{"compound": "Hf3Ta2NbC6", "space_group": "P3m1", "system": "substitutional vanadium on the Ta site (site 1 of 2), sublattice concentration 1/6", "method": "HSE06 hybrid DFT", "remark": "doubtful: it includes the strain energy of another functional's geometry", "energy of substitution [eV]": 1.02}
{"compound": "CuZnP2O7", "space_group": "C2", "system": "substitutional As on the O site (site 1 of 4), sublattice concentration 1/28", "method": "r2SCAN+rVV10", "remark": "doubtful: it includes the strain energy of another functional's geometry", "energy of substitution [eV]": 5.77}
{"compound": "Mn2Ga2Sn", "space_group": "P-3m1", "system": "(10-10)-oriented surface, 7.5 Å thick", "method": "DFT (PBEsol)", "electronic density of states near the Fermi level (within about 0.2 eV) [states/eV per atom]": 0.529, "degree of spin polarisation around EF [%]": -19.75, "largest atomic spin magnetic moment [μ_B]": 3.299}
{"compound": "ZrTiSe2Te2", "space_group": "Pm", "method": "r2SCAN meta-GGA", "theoretical bandgap energy [eV]": 0.00}
{"compound": "Ti2CrCN2", "space_group": "Immm", "system": "(001)-oriented surface, 13.3 Å thick", "method": "DFT (PBEsol)", "electron work function [eV]": 3.33}
{"compound": "YbGdCu4", "space_group": "I-4m2", "method": "DFT (PBEsol)", "density [g/cc]": 10.13, "nearest-neighbor distance averaged over all atoms [Å]": 2.700, "avg. distance from Yb to its 16 NNs [Å]": 3.043, "avg. distance from Gd to its 16 NNs [Å]": 3.046}
{"compound": "SnGe14C", "space_group": "P3m1", "system": "neutral vacancy on the Ge sublattice (site 13 of 14), cell size N_atoms = 48", "method": "r2SCAN+SOC", "electronic density of states near the Fermi level (within about 0.4 eV) [states/eV per atom]": 0.196}
{"compound": "Ba3Hf3As2P4", "space_group": "P-1", "method": "PET-OMat-S (machine-learned potential)", "bulk modulus B0 [GPa]": 69}
{"compound": "Sc2BiTe", "space_group": "C2/m", "method": "r2SCAN meta-GGA", "electronic density of states near the Fermi level (within about 0.4 eV) [states/eV per atom]": 0.596, "polycrystalline shear modulus in the Voigt-Reuss-Hill approximation [GPa]": 36.54, "E_Hill [GPa]": 92.08, "Poisson's ratio (Hill)": 0.260, "longitudinal wave velocity of the polycrystalline aggregate [km s⁻¹]": 4.095, "transverse sound velocity vt of the polycrystalline aggregate [km s⁻¹]": 2.332}
{"compound": "ScZr5N6", "space_group": "C2/m", "system": "substitutional O on the N site (site 1 of 2), sublattice concentration 1/18", "method": "r2SCAN meta-GGA", "energy of substitution [eV]": -1.55}
{"compound": "Pd9GaSn2", "space_group": "P4/mmm", "method": "HSE06 hybrid DFT", "electronic density of states near the Fermi level (within about 0.4 eV) [states/eV per atom]": 0.460, "polycrystalline shear modulus in the Voigt-Reuss-Hill approximation [GPa]": 51.31, "E_Hill [GPa]": 139.4, "C11 [GPa]": 205.7, "C12 [GPa]": 149.4, "C13 [GPa]": 141.3}
{"compound": "AcCN2F", "space_group": "P21/m", "method": "HSE06 hybrid DFT", "theoretical max. energy gap near EF [eV]": 4.714, "theoretical electronic gap between occupied and empty levels [eV]": 4.714}
{"compound": "Rb2VCl4Br2", "space_group": "I4/mmm", "system": "(100)-oriented surface, 10.6 Å thick", "method": "HSE06 hybrid DFT", "largest atomic spin magnetic moment [μ_B]": 1.007}
{"compound": "Au4Ag2LiCd2", "space_group": "Cm", "method": "DFT-LDA", "electronic density of states near the Fermi level (within about 0.4 eV) [states/eV per atom]": 0.265}
{"compound": "Mg6Pd5Sn", "space_group": "C2/m", "system": "neutral Pd vacancy (site 3 of 3), 24-atom cell, from the pure elements", "method": "DFT-LDA", "remark": "doubtful: it includes the strain energy of another functional's geometry", "energy of formation [eV]": 1.56}
{"compound": "iridium monosilicide (IrSi)", "space_group": "P21/c", "system": "(010)-oriented surface, 6.8 Å thick", "method": "HISS", "theoretical bandgap energy [eV]": 0.00}